Q: What does r2SCAN give for ErMnSi [Pnma, No. 62]?
A: The shear modulus is 61 GPa and the Young's modulus (Y) is 149 GPa.

Q: What does r2SCAN give for Sr2Ca2Ru5Os3As8 [P2, No. 3]?
A: The shear modulus is 42 GPa and the Young's modulus (Y) is 107 GPa.

Q: What does r²SCAN+U give for inverse spinel CuCo2O4 [Imma, No. 74]?
A: The shear modulus is 76 GPa and the Young's modulus (Y) is 204 GPa.

Task: estimate the r2SCAN result for B3O3N [Pmc21, No. 26].
Answer: shear modulus 211 GPa and Young's modulus (Y) 494 GPa

Q: What does r2SCAN give for half-Heusler ScNiSb?
A: The shear modulus is 74 GPa and the Young's modulus (Y) is 183 GPa.

Q: What does r2SCAN give for Mn2Co3Ge [R-3m, No. 166]?
A: The shear modulus is 76 GPa and the Young's modulus (Y) is 194 GPa.

Task: estimate the r2SCAN result for AgScS2 [C2].
Answer: shear modulus 26 GPa and Young's modulus (Y) 69 GPa

Task: estimate the r²SCAN+U result for Mg2CoO4 [Fd-3m, No. 227].
Answer: shear modulus 89 GPa and Young's modulus (Y) 226 GPa

Task: estimate the r²SCAN+rVV10 result for Cd2AlAsS2 [R3m, No. 160].
Answer: shear modulus 22 GPa and Young's modulus (Y) 58 GPa

Task: estimate the r²SCAN+U result for Ti3Ru2Ir3Si2O20 [Cmm2, No. 35].
Answer: shear modulus 128 GPa and Young's modulus (Y) 331 GPa

Q: What does r²SCAN+U give for MnFe3In4O12 [P-6m2]?
A: The shear modulus is 73 GPa and the Young's modulus (Y) is 193 GPa.

Task: estimate the PBEsol result for Ir2MnGa [P4/mmm, No. 123].
Answer: shear modulus 111 GPa and Young's modulus (Y) 290 GPa

Task: estimate the r2SCAN result for AlRe4O12 [P21/c].
Answer: shear modulus 98.5 GPa and Young's modulus (Y) 247 GPa

Q: What does r2SCAN give for Y4PdPt [Pmc21]?
A: The shear modulus is 22 GPa and the Young's modulus (Y) is 61 GPa.

Task: estimate the r2SCAN result for NaMgHf3N5 [Cm].
Answer: shear modulus 145 GPa and Young's modulus (Y) 347 GPa

Task: estimate the r²SCAN+U result for Mg2VO3 [Ibam].
Answer: shear modulus 123 GPa and Young's modulus (Y) 298 GPa

Task: estimate the r2SCAN result for Cr2GaC [P63/mmc, No. 194].
Answer: shear modulus 95 GPa and Young's modulus (Y) 232 GPa

Q: What does r2SCAN give for NaScGaZr2N5 [R3m, No. 160]?
A: The shear modulus is 84 GPa and the Young's modulus (Y) is 213 GPa.

Q: What does r²SCAN+rVV10 give for AlGeSe [P63mc, No. 186]?
A: The shear modulus is 23 GPa and the Young's modulus (Y) is 56 GPa.

Q: What does r2SCAN give for NiCu3Au4 [P4/mmm, No. 123]?
A: The shear modulus is 35 GPa and the Young's modulus (Y) is 97 GPa.

Q: What does r2SCAN give for B2 TiBe?
A: The shear modulus is 82.9 GPa and the Young's modulus (Y) is 205 GPa.

Task: estimate the r2SCAN result for TiAs [P63/mmc] (no spin).
Answer: shear modulus 79.4 GPa and Young's modulus (Y) 197 GPa

Q: What does r²SCAN+U give for FeOBr [Pca21, No. 29]?
A: The shear modulus is 9 GPa and the Young's modulus (Y) is 23 GPa.

Task: estimate the r2SCAN result for Fe6H [C2/m, No. 12].
Answer: shear modulus 60 GPa and Young's modulus (Y) 161 GPa

Q: What does r2SCAN give for Co3B2 [P4/mbm, No. 127]?
A: The shear modulus is 96 GPa and the Young's modulus (Y) is 258 GPa.

Task: estimate the r2SCAN result for ScFePt2 [I4/mmm, No. 139].
Answer: shear modulus 72 GPa and Young's modulus (Y) 190 GPa

Q: What does r²SCAN+U give for Na2CuSiO4 [P42/m, No. 84]?
A: The shear modulus is 27 GPa and the Young's modulus (Y) is 74 GPa.

Q: What does r2SCAN give for Bi2IrO6 [R-3]?
A: The shear modulus is 38 GPa and the Young's modulus (Y) is 96 GPa.

When LiF (Fm-3m) is measured, the shear modulus is 49 GPa and the Young's modulus is 91 GPa.
Q: What does r²SCAN+rVV10 give for zinc-blende LiF [F-43m]?
A: The shear modulus is 21 GPa and the Young's modulus (Y) is 57 GPa.

Q: What does r2SCAN give for Mn3Al [Pm-3m, No. 221]?
A: The shear modulus is 59 GPa and the Young's modulus (Y) is 140 GPa.

Task: estimate the r²SCAN+U result for FeF3 [P63/mmc, No. 194].
Answer: shear modulus 54 GPa and Young's modulus (Y) 140 GPa

Q: What does r2SCAN give for PdPt7 [Fm-3m, No. 225] (no spin)?
A: The shear modulus is 56.3 GPa and the Young's modulus (Y) is 158 GPa.